According to MACE-MPA-0 (machine-learned potential), monoclinic FeCoB$_{2}$ (P2$_{1}$/m, #11) (+4.5% strain along [001], no Poisson relaxation) has an energy relative to the unstrained cell of 16.11 meV/atom and a uniaxial stress, positive in tension of 13.94 GPa. According to r²SCAN+rVV10, PbSnSSe (Amm2) has a computed smallest direct gap of 0.957 eV. According to DFT (PBE), monoclinic Lu$_{4}$AlNbO$_{10}$ (Cc, #9) (+3% (001) biaxial strain) has a lattice constant a of 15.30 Å, a lattice constant b of 7.059 Å, a lattice constant c of 10.55 Å, a density of 6.769 g/cm³, a mean distance to the nearest neighbour of 1.948 Å and a shortest distance from Al to its first shell of neighbours of 1.782 Å. According to rev-vdW-DF2, trigonal W$_{2}$Se$_{3}$Te (P3m1, #156) (at p = 2 GPa) has an electron effective mass of 0.45 electron masses. According to DFT-LDA, tetragonal indium bismuthide (P4/nmm, #129) (+1% (001) biaxial strain) has a density of states within about 0.2 eV of the Fermi level of 0.297 states/eV per atom. At the r2SCAN meta-GGA level, orthorhombic ReW₃Se₈ (Pmm2, orthorhombic) shows a density of states within about 0.4 eV of the Fermi level of 0.203 states/eV per atom. According to DFT-LDA, chalcopyrite MgSiAs2 (I-42d) has an elastic constant C13 of 55.79 GPa, an elastic constant C33 of 71.68 GPa, an elastic constant C44 of 42.94 GPa, a Poisson's ratio (Hill average) of 0.312, a longitudinal speed of sound in a polycrystal of 5.307 km/s and a transverse speed of sound in a polycrystal of 2.775 km/s. At the MACE-MPA-0 (machine-learned potential) level, a 2D sheet of NbMoSe$_{4}$ (in-plane strain: +2.25%, biaxial) shows an energy relative to the unstrained cell of 9.812 meV/atom and a mean in-plane stress, positive in tension of 2.101 N/m. At the SevenNet-l3i5+D3(BJ) (machine-learned potential) level, tetragonal Li$_{2}$MgSb$_{2}$O$_{7}$ (I4/mmm, #139) shows an elastic constant C44 of 52.85 GPa, a Poisson's ratio (Hill average) of 0.241, a longitudinal speed of sound in a polycrystal of 6.537 km/s, a transverse speed of sound in a polycrystal of 3.820 km/s and an elastic Debye temperature of 559.3 K. At the PET-MAD-S 1.6 (machine-learned potential) level, tetragonal InGa$_{2}$NSb$_{2}$ (I$\bar{4}$m2, #119) shows a lowest optical phonon at the zone centre (negative if imaginary) of 15.55 cm⁻¹. According to DFT (PBE), monoclinic YScSi$_{2}$O$_{7}$ (C2/c, #15) (ordering with C2 symmetry, 33% of pairs unlike) has an electron effective mass of 2.92 electron masses. According to DFT (PBE), wurtzite AlN (P63mc) (-1.5% biaxial strain in the (0001) plane) has a lattice constant a of 3.082 Å, a lattice constant c of 5.056 Å, a density of 3.273 g/cm³, a mean distance to the nearest neighbour of 1.884 Å, a shortest distance from N to its first shell of neighbours of 1.884 Å and a longest distance from N to its first shell of neighbours of 1.909 Å. Experimentally, unstrained AlN (P63mc) has a = 3.112, c = 4.98 Å. Experimentally, unstrained AlN (point group 6mm, P63mc) has a density of 3.26 g/cm³. According to PBE+U, RbMn3NbO9 (Pmn21) has a lattice constant a of 3.878 Å, a lattice constant b of 6.272 Å and a lattice constant c of 14.85 Å. According to PBE+D3(BJ), cubic cadmium selenide (Fm$\bar{3}$m, #225) (geometry optimized from Pmmn) (remark: doubtful) has a density of states within about 0.4 eV of the Fermi level of 0.168 states/eV per atom. According to DFT (PBE), trigonal BaSr$_{2}$Ti$_{3}$O$_{9}$ (P$\bar{3}$m1, #164) (+2% (0001) biaxial strain) has a strain normal to the (0001) plane of -1.089 %. According to MACE-MPA-0 (machine-learned potential), trigonal B$_{2}$AlP$_{2}$Sb (P3m1, #156) (remark: without LO-TO splitting) has a highest zone-center phonon of 578 cm⁻¹. According to DFT (PBE), tetragonal Na₄AsBr (I4/mmm, tetragonal) has a lattice constant a of 6.684 Å, a lattice constant c of 7.792 Å, a density of 2.355 g/cm³, a mean distance to the nearest neighbour of 3.062 Å, a shortest distance from As to its first shell of neighbours of 3.062 Å and a longest distance from As to its first shell of neighbours of 3.062 Å. According to DFT-LDA, orthorhombic TiTaWMo (Cmm2, #35) (-1.6% (010) biaxial strain) has a density of states within about 0.2 eV of the Fermi level of 1.017 states/eV per atom, an energy relative to the unstrained cell of 8.525 meV/atom and a mean in-plane stress, positive in tension of -5.317 GPa. At the LAK level, tetragonal Mo$_{3}$Al$_{5}$ (P4/mmm, #123) shows a density of states within about 0.2 eV of the Fermi level of 0.570 states/eV per atom. At the DFT (PBEsol) level, InGaAlSb3 (Imm2) (+1% biaxial strain in the (100) plane) (remark: without LO-TO splitting) shows a highest zone-center phonon of 312 cm⁻¹. According to DFT (PBEsol), orthorhombic Al$_{3}$As$_{2}$Sb (Imm2, #44) (+1.6% axial strain in the [100] direction) has a lowest optical phonon at the zone centre (negative if imaginary) of 72.43 cm⁻¹. According to PBE+D3(BJ), AlBNAs (P-6m2) (+1% biaxial strain in the (0001) plane, other dimensions held) has a mean distance to the nearest neighbour of 1.899 Å, a shortest distance from Al to its first shell of neighbours of 1.899 Å and a longest distance from Al to its first shell of neighbours of 1.899 Å. According to rVV10, orthorhombic WMo$_{3}$Se$_{2}$Te$_{6}$ (Imm2, #44) has a formation energy of -0.22 eV per atom. According to r2SCAN meta-GGA, NbWSi4 (C2/m) (-2% biaxial strain in the (001) plane) has a lattice constant a of 8.439 Å, a lattice constant b of 3.176 Å, a lattice constant c of 6.564 Å, a density of 7.902 g/cm³, a mean distance to the nearest neighbour of 2.607 Å and a shortest distance from Si to its first shell of neighbours of 2.602 Å. According to DFT (PBE), cubic magnesium sulfide (Fm$\bar{3}$m, #225) (using the MgSe cell parameters) has a mean electronic relative permittivity of 5.505, a long-wavelength refractive index (mean over directions) of 2.346 and a birefringence (extraordinary less ordinary index) of 0.000. Experimentally, unstrained MgS (Fm-3m) has a refractive index of 2.271 (at 589 nm, 298 K). Experimentally, unstrained MgS (rock-salt, Fm-3m) has an electronic permittivity of 5.11. According to DFT (PBEsol), hexagonal Ba$_{5}$Bi$_{3}$ (P6$_{3}$/mcm, #193) (-1% axial strain in the [1$\bar{1}$00] direction) has a mean transverse strain of 0.311 %. At the MACE-MPA-0 (machine-learned potential) level, trigonal lanthanum scandate (P3m1, #156) shows a formation energy of -3.46 eV per atom. According to r2SCAN meta-GGA, a 2D sheet of ScTeCl (uniaxially strained by +2% along a shortest lattice vector) has a hole mass (harmonic mean over directions) of 1.691 m_e, an energy relative to the unstrained cell of 0.586 meV/atom and a uniaxial stress, positive in tension of 0.228 N/m. At the RPBE level, orthorhombic HfTi$_{4}$N$_{5}$ (Immm, #71) (at p = 8 GPa) shows a density of states within about 0.2 eV of the Fermi level of 0.397 states/eV per atom. At the r2SCAN meta-GGA level, orthorhombic BC$_{2}$As (Pmm2, #25) (+2% (100) biaxial strain) shows a density of states within about 0.2 eV of the Fermi level of 0.018 states/eV per atom. At the DFT (PBE) level, HgZnTe2 (P3m1) shows a formation energy of -0.29 eV per atom. According to DFT (PBEsol), Mg2AgPt (Fm-3m) (at 8 GPa) has a density of states within about 0.2 eV of the Fermi level of 0.300 states/eV per atom.